{"compound": "InS", "space_group": "No. 194", "system": "free-standing 2D crystal, 3 layers", "method": "PBE+D3(BJ)", "energy of cleavage [J m-2]": 0.30}
{"compound": "PbBrI", "space_group": "No. 160", "system": "free-standing 2D crystal, 1 layer", "method": "LDA", "energy of cleavage [J m-2]": 0.14}